When Y3AsSe6 [Cmc2_1] is calculated with r²SCAN+rVV10, the average net Bader charge per Y atom is 1.96 e, the average net Bader charge per As atom is 0.63 e and the average net Bader charge per Se atom is -1.09 e.
When LiScW2O8 [C2/c] is calculated with DFT (r2SCAN), the average net Bader charge per Li atom is 0.92 e, the average net Bader charge per Sc atom is 2.18 e, the average net Bader charge per W atom is 3.12 e and the average net Bader charge per O atom is -1.17 e.
We ran r²SCAN+U on VSb4O12 [P1] and found that its average net Bader charge per V atom is 2.18 e, its average net Bader charge per Sb atom is 3.12 e and its average net Bader charge per O atom is -1.22 e.
We ran DFT (r2SCAN) on La4AgAl [P2_1/m] and found that its average net Bader charge per La atom is 0.81 e, its average net Bader charge per Ag atom is -1.64 e and its average net Bader charge per Al atom is -1.61 e.
When Ba2HoCu3O6 [P4/mmm] is calculated with r²SCAN+U, the average net Bader charge per Ba atom is 1.53 e, the average net Bader charge per Ho atom is 2.20 e, the average net Bader charge per Cu atom is 0.86 e and the average net Bader charge per O atom is -1.31 e.
When La3GaN [Pm-3m] is calculated with r²SCAN+rVV10, the average net Bader charge per La atom is 1.25 e, the average net Bader charge per Ga atom is -1.89 e and the average net Bader charge per N atom is -1.86 e.
We ran DFT (r2SCAN) on Ca2Rh2Ge [C2/c] and found that its average net Bader charge per Ca atom is 1.34 e, its average net Bader charge per Rh atom is -1.22 e and its average net Bader charge per Ge atom is -0.24 e.
When K3Sc3PaS8 [R-3m] is calculated with r²SCAN+rVV10, the average net Bader charge per K atom is 0.81 e, the average net Bader charge per Sc atom is 1.89 e, the average net Bader charge per Pa atom is 2.22 e and the average net Bader charge per S atom is -1.29 e.